DFT results

3C-GeC was studied in TASK, where its calculated excess of the least direct gap over the band gap in TASK equals 1.85 eV. B3 ZnO was studied in TASK, where its calculated excess of the least direct gap over the band gap in TASK equals 0.00 eV. Within TASK, hexagonal P1 Si1 in P-6c2, No. 188 is found to have a calculated excess of the least direct gap over the band gap in TASK of 0.17 eV. Within TASK, alpha-BeO is found to have a calculated excess of the least direct gap over the band gap in TASK of 0.00 eV. rhombohedral Au1 O2 Y1 in R-3m, No. 166 was studied in TASK, where its calculated excess of the least direct gap over the band gap in TASK equals 0.02 eV. hexagonal Mg1 Se1 in P63/mmc, No. 194 was studied in TASK, where its calculated excess of the least direct gap over the band gap in TASK equals 0.67 eV. tetragonal In1 Li1 S4 Zn2 in I-42m, No. 121 was studied in TASK, where its calculated excess of the least direct gap over the band gap in TASK equals 0.00 eV. NaCaMgSbSe in P3m1 was studied in TASK, where its calculated excess of the least direct gap over the band gap in TASK equals 0.84 eV. Within TASK, triclinic Al5 As2 Ga1 In1 Sb5 in P1, No. 1 is found to have a calculated excess of the least direct gap over the band gap in TASK of 0.24 eV. hexagonal N2 Si1 in P-6m2, No. 187 was studied in TASK, where its calculated excess of the least direct gap over the band gap in TASK equals 1.24 eV. rhombohedral Al3 Li4 Nb1 O8 in R3m, No. 160 was studied in TASK, where its calculated excess of the least direct gap over the band gap in TASK equals 0.00 eV. Within TASK, monoclinic Ca1 O6 Si1 Te1 in P21/c, No. 14 is found to have a calculated excess of the least direct gap over the band gap in TASK of 0.00 eV. Within TASK, BeSiN2 in P-42c is found to have a calculated excess of the least direct gap over the band gap in TASK of 0.00 eV. Within TASK, monoclinic As1 Ca2 Na1 S4 Y2 in C2/m, No. 12 is found to have a calculated excess of the least direct gap over the band gap in TASK of 0.47 eV. Within TASK, orthorhombic Cs2 P2 Pd1 in Cmcm, No. 63 is found to have a calculated excess of the least direct gap over the band gap in TASK of 0.04 eV. Within TASK, rhombohedral O3 Sn1 Zr1 in R3m, No. 160 is found to have a calculated excess of the least direct gap over the band gap in TASK of 0.00 eV. Within TASK, monoclinic As3 Ge2 Si1 in C2/m, No. 12 is found to have a calculated excess of the least direct gap over the band gap in TASK of 0.00 eV. Within TASK, rhombohedral Pt2 S6 Si1 in R-3, No. 148 is found to have a calculated excess of the least direct gap over the band gap in TASK of 0.18 eV. Within TASK, tetragonal As1 In1 S4 in I-4, No. 82 is found to have a calculated excess of the least direct gap over the band gap in TASK of 0.38 eV. tetragonal O26 Sn7 Ti6 in P-421m, No. 113 was studied in TASK, where its calculated excess of the least direct gap over the band gap in TASK equals 0.00 eV. monoclinic B1 H1 O2 in Cc, No. 9 was studied in TASK, where its calculated excess of the least direct gap over the band gap in TASK equals 0.34 eV. tetragonal Cd3 P2 S2 Si1 in P-4m2, No. 115 was studied in TASK, where its calculated excess of the least direct gap over the band gap in TASK equals 0.05 eV. triclinic Al6 Ca6 Ga6 Hf6 La6 O48 Sb1 Sc1 in P1, No. 1 was studied in TASK, where its calculated excess of the least direct gap over the band gap in TASK equals 0.05 eV. trigonal O1 Sn1 in P31c, No. 159 was studied in TASK, where its calculated excess of the least direct gap over the band gap in TASK equals 0.00 eV. Within TASK, orthorhombic Ba1 Cd1 Ge1 S4 in Fdd2, No. 43 is found to have a calculated excess of the least direct gap over the band gap in TASK of 0.00 eV. Pt2SeS in P42/mcm was studied in TASK, where its calculated excess of the least direct gap over the band gap in TASK equals 0.12 eV. orthorhombic Ga2 S3 in Imm2, No. 44 was studied in TASK, where its calculated excess of the least direct gap over the band gap in TASK equals 0.14 eV. Within TASK, TiSnO4 in Pbca is found to have a calculated excess of the least direct gap over the band gap in TASK of 0.00 eV. Within TASK, orthorhombic In1 S1 in Pnnm, No. 58 is found to have a calculated excess of the least direct gap over the band gap in TASK of 0.01 eV. trigonal Ge2 Hf1 N4 in P-3m1, No. 164 was studied in TASK, where its calculated excess of the least direct gap over the band gap in TASK equals 0.12 eV. orthorhombic As3 Cd3 Ga2 In1 S3 in Pmm2, No. 25 was studied in TASK, where its calculated excess of the least direct gap over the band gap in TASK equals 0.00 eV. Within TASK, monoclinic Cu2 Ga1 P3 S3 Si2 Zn1 in P2, No. 3 is found to have a calculated excess of the least direct gap over the band gap in TASK of 0.02 eV.